1. MgGaAlO4 (space group Imma), neutral O vacancy (next to 2 Al, 1 Ga and 1 Mg), 28-atom cell, from the pure elements: PBE+D3(BJ) (remark: doubtful: it includes the strain energy of another functional's geometry) energy of formation 6.11 eV
2. Mo3WGe4Si4 (space group I4mm): r²SCAN+SOC (remark: doubtful: it includes the strain energy of another functional's geometry) formation enthalpy -0.20 eV/atom